DFT results

crystal & case & method & result \\
\hline
pair of neutral La and Hf atoms in vacuum & lowest electronic state found & scalar-relativistic r2SCAN & energy separation of the two lowest-lying electronic configurations found at an internuclear distance of 0.4 Å 0.37 eV; energy separation of the two lowest-lying electronic configurations found at an internuclear distance of 0.7 Å 0.38 eV; energy separation of the two lowest-lying electronic configurations found at an internuclear distance of 0.8 Å 0.31 eV; energy separation of the two lowest-lying electronic configurations found at an internuclear distance of 1.1 Å 0.23 eV; energy separation of the two lowest-lying electronic configurations found at an internuclear distance of 1.2 Å 0.74 eV; energy separation of the two lowest-lying electronic configurations found at an internuclear distance of 1.3 Å 0.39 eV \\
pair of neutral Sc and Ti atoms in vacuum & lowest electronic state found & scalar-relativistic r2SCAN & energy separation of the two lowest-lying electronic configurations found at an internuclear distance of 1.2 Å 0.08 eV; energy separation of the two lowest-lying electronic configurations found at an internuclear distance of 1.3 Å 0.09 eV; energy separation of the two lowest-lying electronic configurations found at an internuclear distance of 1.4 Å 0.22 eV; energy separation of the two lowest-lying electronic configurations found at an internuclear distance of 1.5 Å 0.34 eV; energy separation of the two lowest-lying electronic configurations found at an internuclear distance of 1.6 Å 0.27 eV; energy separation of the two lowest-lying electronic configurations found at an internuclear distance of 1.8 Å 0.03 eV \\
pair of neutral Zn and Mo atoms in vacuum & lowest electronic state found & scalar-relativistic r2SCAN & energy separation of the two lowest-lying electronic configurations found at an internuclear distance of 0.3 Å 0.43 eV; energy separation of the two lowest-lying electronic configurations found at an internuclear distance of 0.35 Å 0.27 eV; energy separation of the two lowest-lying electronic configurations found at an internuclear distance of 0.4 Å 0.58 eV; energy separation of the two lowest-lying electronic configurations found at an internuclear distance of 0.5 Å 0.69 eV; energy separation of the two lowest-lying electronic configurations found at an internuclear distance of 0.6 Å 0.89 eV; energy separation of the two lowest-lying electronic configurations found at an internuclear distance of 0.7 Å 0.37 eV \\
an isolated pair of neutral Ga and Ge atoms & lowest electronic state found & scalar-relativistic r2SCAN & energy separation of the two lowest-lying electronic configurations found at an internuclear distance of 1.1 Å 0.51 eV; energy separation of the two lowest-lying electronic configurations found at an internuclear distance of 1.2 Å 0.97 eV; energy separation of the two lowest-lying electronic configurations found at an internuclear distance of 1.8 Å 0.22 eV; energy separation of the two lowest-lying electronic configurations found at an internuclear distance of 2 Å 0.40 eV; energy separation of the two lowest-lying electronic configurations found at an internuclear distance of 2.2 Å 0.85 eV \\
pair of neutral K and Rh atoms in vacuum & lowest electronic state found & scalar-relativistic r2SCAN & energy separation of the two lowest-lying electronic configurations found at an internuclear distance of 0.25 Å 0.04 eV; energy separation of the two lowest-lying electronic configurations found at an internuclear distance of 0.3 Å 1 eV; energy separation of the two lowest-lying electronic configurations found at an internuclear distance of 0.35 Å 0.86 eV; energy separation of the two lowest-lying electronic configurations found at an internuclear distance of 0.4 Å 0.23 eV; energy separation of the two lowest-lying electronic configurations found at an internuclear distance of 1.8 Å 1 eV; energy separation of the two lowest-lying electronic configurations found at an internuclear distance of 2 Å 0.21 eV \\
pair of neutral Rb and Ru atoms in vacuum & lowest electronic state found & scalar-relativistic r2SCAN & energy separation of the two lowest-lying electronic configurations found at an internuclear distance of 1.6 Å 0.68 eV; energy separation of the two lowest-lying electronic configurations found at an internuclear distance of 2 Å 0.62 eV; energy separation of the two lowest-lying electronic configurations found at an internuclear distance of 2.2 Å 0.01 eV; energy separation of the two lowest-lying electronic configurations found at an internuclear distance of 2.4 Å 0.08 eV; energy separation of the two lowest-lying electronic configurations found at an internuclear distance of 2.6 Å 0.11 eV \\
isolated system of two neutral aluminum atoms & lowest electronic state found & scalar-relativistic r2SCAN & energy separation of the two lowest-lying electronic configurations found at an internuclear distance of 1.2 Å 0.22 eV; energy separation of the two lowest-lying electronic configurations found at an internuclear distance of 1.3 Å 0.02 eV; energy separation of the two lowest-lying electronic configurations found at an internuclear distance of 1.4 Å 0.28 eV; energy separation of the two lowest-lying electronic configurations found at an internuclear distance of 1.5 Å 0.56 eV; energy separation of the two lowest-lying electronic configurations found at an internuclear distance of 1.6 Å 0.85 eV; energy separation of the two lowest-lying electronic configurations found at an internuclear distance of 2.2 Å 0.75 eV \\
pair of neutral Fe and Ir atoms in vacuum & lowest electronic state found & scalar-relativistic r2SCAN & energy separation of the two lowest-lying electronic configurations found at an internuclear distance of 1.3 Å 0.61 eV; energy separation of the two lowest-lying electronic configurations found at an internuclear distance of 1.4 Å 0.33 eV; energy separation of the two lowest-lying electronic configurations found at an internuclear distance of 1.5 Å 0.03 eV; energy separation of the two lowest-lying electronic configurations found at an internuclear distance of 1.6 Å 0.42 eV; energy separation of the two lowest-lying electronic configurations found at an internuclear distance of 1.8 Å 0.63 eV; energy separation of the two lowest-lying electronic configurations found at an internuclear distance of 2 Å 0.47 eV \\
pair of neutral B and Pt atoms in vacuum & lowest electronic state found & scalar-relativistic r2SCAN & energy separation of the two lowest-lying electronic configurations found at an internuclear distance of 0.2 Å 0.14 eV; energy separation of the two lowest-lying electronic configurations found at an internuclear distance of 0.25 Å 0.06 eV; energy separation of the two lowest-lying electronic configurations found at an internuclear distance of 0.3 Å 0.31 eV; energy separation of the two lowest-lying electronic configurations found at an internuclear distance of 0.35 Å 0.87 eV \\
an isolated pair of neutral C and Na atoms & lowest electronic state found & scalar-relativistic r2SCAN & energy separation of the two lowest-lying electronic configurations found at an internuclear distance of 0.25 Å 0.51 eV; energy separation of the two lowest-lying electronic configurations found at an internuclear distance of 0.7 Å 0.58 eV; energy separation of the two lowest-lying electronic configurations found at an internuclear distance of 0.8 Å 0.10 eV; energy separation of the two lowest-lying electronic configurations found at an internuclear distance of 0.9 Å 0.58 eV; energy separation of the two lowest-lying electronic configurations found at an internuclear distance of 1 Å 0.86 eV; energy separation of the two lowest-lying electronic configurations found at an internuclear distance of 1.1 Å 0.96 eV \\
isolated system of two neutral argon atoms & lowest electronic state found & scalar-relativistic r2SCAN & energy separation of the two lowest-lying electronic configurations found at an internuclear distance of 0.15 Å 0.59 eV; energy separation of the two lowest-lying electronic configurations found at an internuclear distance of 0.25 Å 0.55 eV; energy separation of the two lowest-lying electronic configurations found at an internuclear distance of 0.3 Å 0.40 eV; energy separation of the two lowest-lying electronic configurations found at an internuclear distance of 0.35 Å 0.14 eV; energy separation of the two lowest-lying electronic configurations found at an internuclear distance of 0.4 Å 0.84 eV; energy separation of the two lowest-lying electronic configurations found at an internuclear distance of 0.7 Å 0.08 eV \\
pair of neutral Cs and Lu atoms in vacuum & lowest electronic state found & scalar-relativistic r2SCAN & energy separation of the two lowest-lying electronic configurations found at an internuclear distance of 2.4 Å 0.50 eV; energy separation of the two lowest-lying electronic configurations found at an internuclear distance of 2.6 Å 0.55 eV; energy separation of the two lowest-lying electronic configurations found at an internuclear distance of 2.8 Å 0.56 eV; energy separation of the two lowest-lying electronic configurations found at an internuclear distance of 3 Å 0.53 eV; energy separation of the two lowest-lying electronic configurations found at an internuclear distance of 3.25 Å 0.43 eV \\
pair of neutral Ne and Y atoms in vacuum & lowest electronic state found & scalar-relativistic r2SCAN & energy separation of the two lowest-lying electronic configurations found at an internuclear distance of 1.8 Å 0.26 eV; energy separation of the two lowest-lying electronic configurations found at an internuclear distance of 2 Å 0.06 eV; energy separation of the two lowest-lying electronic configurations found at an internuclear distance of 2.2 Å 0.05 eV; energy separation of the two lowest-lying electronic configurations found at an internuclear distance of 2.4 Å 0.10 eV; energy separation of the two lowest-lying electronic configurations found at an internuclear distance of 2.6 Å 0.12 eV; energy separation of the two lowest-lying electronic configurations found at an internuclear distance of 2.8 Å 0.11 eV \\